{"compound": "AgNi₂Ti₂", "space_group": "#127", "system": "substitutional Zr impurity at the Ti site, 1 in 12", "method": "PBEsol", "density of states N(E) averaged over approximately E_F ± 0.4 eV [states/eV per atom]": 0.838}
{"compound": "TaW2Ga4", "space_group": "C2/m", "method": "r2SCAN", "theoretical density [g/cm3]": 12.66, "average distance from each atom to its closest neighbor [angstrom]": 2.590, "mean separation ⟨d⟩ between gallium and its 2 closest neighbors [angstrom]": 2.565}
{"compound": "CdK₂CsF₅", "space_group": "#71", "system": "(100) facet, 8.7 Å film", "method": "HSEsol", "calculated electronic band gap [eV]": 6.01}
{"compound": "Ca4H7F", "space_group": "P-43m", "method": "r2SCAN+rVV10", "photon energy at which the absorption coefficient reaches 10 μm⁻¹ [eV]": 4.215, "589 nm reflectivity [%]": 10.22, "optical constant n at 589 nm": 1.937, "extinction coefficient at 589 nm": 0.065, "optical constant n at 193 nm": 1.665, "extinction coefficient at 193 nm": 0.695}
{"compound": "Ba4PtPd2", "space_group": "I-42d", "system": "neutral Pd vacancy, 28-atom cell, from the pure elements", "method": "MACE-MPA-0 (machine-learned potential)", "formation energy [eV]": 0.88}
{"compound": "CuPd₂Mg", "space_group": "#123", "system": "substitutional Co impurity at the Pd site, 1 in 16", "method": "PBEsol", "remark": "doubtful: it relaxed to a cell whose proportions differ from the given one's by over 8%", "substitutional energy [eV]": 1.82}
{"compound": "Cu₂Pt₂Co", "space_group": "#166", "system": "(101̄1) facet, 6.9 Å film", "method": "PBEsol", "E_vac − E_F [eV]": 5.15}
{"compound": "PuO₂", "space_group": "#225", "system": "neutral missing O atom, 24-atom cell", "method": "HSE06", "total magnetization of the cell [μB]": 34, "largest local magnetic moment (spin contribution) [μB]": 3.957}
{"compound": "Pt₃Ba₂", "space_group": "#64", "system": "(110) facet, 9.7 Å film", "method": "PBEsol", "E_vac − E_F [eV]": 2.96}
{"compound": "MgCa₄", "space_group": "#87", "method": "LDA", "density of states N(E) averaged over approximately E_F ± 0.4 eV [states/eV per atom]": 1.207}
{"compound": "Hf3Ti2C2N3", "space_group": "Imm2", "system": "(010) surface, 6.7 Å film", "method": "LDA", "density of states N(E) averaged over approximately E_F ± 0.2 eV [states/eV per atom]": 0.285}
{"compound": "Cu₃SrSi₂", "space_group": "#194", "system": "substitutional As impurity at the Si site, 1 in 12", "method": "LDA", "density of states N(E) averaged over approximately E_F ± 0.4 eV [states/eV per atom]": 0.377}